* tetragonal Ba2PbZrO6 (#123): DFT-PBE formation energy -2.48 eV per atom
* Ag4Br3Cl (Pm-3m): PET-OMAD-S (machine-learned potential) formation energy -0.38 eV per atom